Calculated properties

formula & symmetry & case & method & ΔE$_{f}$ [eV] \\
\hline
RbVBr3 & P63/mmc & neutral Rb vacancy, 30-atom cell, from the pure elements & r2SCAN & 2.7 \\
Ba$_{2}$AgZn$_{4}$Ge$_{3}$ & P$\bar{4}$m2, #115 & neutral Ag-site vacancy, supercell size: 40 atoms, reference: pure elements & PET-OMAD-S (machine-learned potential) & 0.4 \\